Simulation summary

1. an isolated pair of neutral Br and Hf atoms, lowest electronic state found, classical scattering by the repulsive part of the potential, by centre-of-mass energy: scalar-relativistic CCSD(T) (remark: not checked against measurements; less sure, as one determinant describes the pair poorly) elastic momentum-transfer cross section Q$_m$ at 100 eV 4.96 Å², elastic momentum-transfer cross section Q$_m$ at 300 eV 3.12 Å², elastic momentum-transfer cross section Q$_m$ at 1000 eV 1.74 Å²
2. wurtzite AlN with Sc on 25% of the cation sites, (0001) film at -1% biaxial strain, one quasi-random Al36Sc12N48 cell: r2SCAN+rVV10 effective coordination number of Al 4.0, mean bond distance of Al to its bonded neighbours 1.894 angstrom, effective coordination number of Sc 4.0, mean bond distance of Sc to its bonded neighbours 2.063 angstrom, effective coordination number of N 3.8, mean bond distance of N to its bonded neighbours 1.922 angstrom